Computed values

r2SCAN+rVV10 gives the reaction N-H* + SiMe3(NMe2) → N-SiMe3* + HNMe2 (first ligand exchange) on SiO2(101) (α-cristobalite, 4.9 NH2/nm²) (1.63 nm² cell) (remark: the surface is metastable, as it has a lower form) a transition-state Bader charge of the reacting H atom of 0.51 e and a transition-state Bader charge of the reacting Si atom of 2.95 e.
LAK on r2SCAN geometries predicts that an O atom (bonded to 2 In and 1 Ga; 3.88 Å from the defect) at an O vacancy holding one H (charge +1; as H on metal; the missing O was bonded to 1 Ga and 2 Zn; nearest metals Ga at 1.7 Å, Zn at 2.2 Å, Zn at 2.3 Å, Ga at 3.2 Å and Ga at 3.4 Å) in amorphous InGaZnO4 (remark: such values missed their lab check; a learned potential made the glass) has a ¹⁷O quadrupolar coupling constant C_Q of -4.62 MHz.
ωB97M(2) with measured sublimation enthalpies gives the reaction Ru(CH2CHCHCH2)(PhEt)(g) + 12 NH3(g) → Ru(s) + 12 HCN(g) + 20 H2(g) (PhEt: ethylbenzene) (remark: the same calculation in ωB97M-V missed its lab check) a reaction enthalpy ΔH at T = 298 K of 21.05 eV.
transition-state theory on ωB97M-V//PBE0-D3(BJ) gives the gas-phase reaction BeEt2 → BeHEt + C2H4 (remark: not checked against measurements) a log10 of the high-pressure-limit rate constant in s⁻¹ at 200 °C of -2.7, a log10 of the high-pressure-limit rate constant in s⁻¹ at 300 °C of 0.0 and a log10 of the high-pressure-limit rate constant in s⁻¹ at 400 °C of 1.9.
PBEsol ΔSCF on r2SCAN+rVV10 geometries gives a surface F atom (bonded to Sn; level with the surface's top heavy atom; one of 6 alike) of F-terminated rutile SnO2(110) (terminal F: 4.7 nm⁻², bridging F: 4.7 nm⁻²) (remark: its lab check passed, but had no case like this) a F 1s BE (vs. E_vac, one-point calibration to experiment) of 690.89 eV.
rev-vdW-DF2//r2SCAN+rVV10 predicts that the reaction MoO2Cl2 → MoO2Cl* + Cl* at a full inhibitor layer of pyridine (bound by pyridine → C5H4N* + ½ H2; 4.7 per nm²) on pristine Cu(111) (1.48 nm² cell) (remark: not checked against measurements; the adsorbed precursor is ionized, so this holds only at about one per cell; the inhibitors move aside, over an unknown barrier) has an activation energy Ea referenced to the adsorbed state of 1.81 eV.
CCSD(T)//ωB97X-D3(BJ) predicts that the gas-phase ion-pair formation e⁻ + WO2(NH2)2 → WO2(NH2)⁺ + NH2⁻ + e⁻ (remark: not checked against measurements) has a 0 K thermochemical limit for the reaction of 12.13 eV.
PBEsol on HSE06 geometries gives an As-vacancy complex (As_{C}–V_{C}) in cubic diamond (C) (charge 0, spin 1/2, about C2h symmetry, nucleus: C with 4 C at 1.53 to 1.55 Å, 2.44 Å from the atom with the most spin, mean of 4 alike) a ¹³C isotropic hyperfine parameter a_iso of 4.19 MHz, an anisotropic ¹³C HFC A_aniso (A∥ = A_iso + 2A_aniso) of 1.98 MHz and a Voronoi spin population of the atom of 0.013 electrons.
r2SCAN gives a Ti substitutional (Ti_{Zr}) in Zr (P63/mmc, #194) a magnetic moment on the Ti atom of 0.0 μB, a V_rel of -6.2 Å^3 and a closest Ti-Zr contact of 3.13 Å.
PBE0-D3(BJ)//ωB97X-D3(BJ) gives the gas-phase dissociative electron attachment e⁻ + AlH2(hmds) → AlH(hmds) + H⁻ (hmds: bis(trimethylsilyl)amido) (remark: not checked against measurements) a 0 K thermochemical limit for the reaction of 2.81 eV.
ωB97X-D3(BJ) gives gaseous TiCl4(NMe3)⁻ (doublet, anion of: tetrachloro(trimethylamine)titanium) a maximum Hirshfeld spin population ρs(Cl) of 0.03 and a Hirshfeld spin population on the trimethylamine ligand of 0.02.
RPBE on rescaled r2SCAN geometries predicts that one F atom captured by the Al monovacancy in AuAl2 (Fm-3m, #225) (F next to 1 Al, including the vacancy's formation, F taken from F2 gas, removed Al referred to the pure element) (remark: not checked against measurements) has a dissolution energy neglecting zero-point vibrations of -0.81 eV.
scalar-relativistic r2SCAN predicts that a two-atom system of uncharged B and Y in free space (lowest electronic state found) has a gap from the lowest to the next electron configuration found with the atoms 0.125 Å apart of 0.48 eV, a gap from the lowest to the next electron configuration found with the atoms 0.15 Å apart of 0.39 eV, a gap from the lowest to the next electron configuration found with the atoms 0.2 Å apart of 0.17 eV, a gap from the lowest to the next electron configuration found with the atoms 0.25 Å apart of 0.38 eV, a gap from the lowest to the next electron configuration found with the atoms 0.35 Å apart of 0.31 eV and a gap from the lowest to the next electron configuration found with the atoms 0.4 Å apart of 0.33 eV.
r2SCAN+rVV10 gives the reaction Hf-O + H2O → Hf-OH + H-O of one molecule with one Hf-O bond in a-HfSiO4 (at one 2.01 Å bond picked for a low transition state, with the attacked Hf bonded to 6 O, and the leaving O to 1 Si and 1 Hf at an angle of 103° to the bond, in the product) (remark: a learned potential made the glass; other bonds change too; the attacked bond doesn't fully break) a partial charge of the attacked hafnium from Bader analysis of 2.64 e, a leaving O Bader charge of -1.47 e, a QTAIM charge of the molecule's O atom of -1.31 e and a Bader charge on the transferred H atom of 0.70 e.
PBEsol predicts that complex of one Si atom on an Rh site and one Rh vacancy in Rh2Si (Pnma, #62) (remark: not checked against measurements) has a binding energy of the complex (Rh vacancy and Si on Rh's site, positive means attraction) of 0.22 eV.
PBEsol ΔSCF on r2SCAN+rVV10 geometries gives a C atom (in C4H10Ga; bonded to 3 H and C; one of 2 alike) of reacted GaEt3 (split into C4H10Ga (on Co) and C2H5 (on Co)) on bare Co(0001) surface (coverage 1.19 per nm²) (remark: its lab check passed, but had no case like this; other products may be lower) a C 1s BE (vs. EF, one-point calibration to experiment) of 284.35 eV.